Computed values

Within r2SCAN, the (321) surface of TaNb6In (Pm-3) is found to have a work function of 3.78 eV.

alpha-LiAlO2 (R-3m) was studied in r2SCAN, where its formation energy equals -2.98 eV per atom. In experiments on LiAlO2 (phase not stated), the formation enthalpy is -1188.7 kJ/mol (298 K).

Co3Ti7 (No. 186) was studied in r2SCAN, where its bulk modulus equals 136 GPa.

Within RPBE, a (10-1) slab of Rh7Te10 (No. 2) (slab: large) is found to have an adsorption energy of O by RPBE of 1.66 eV.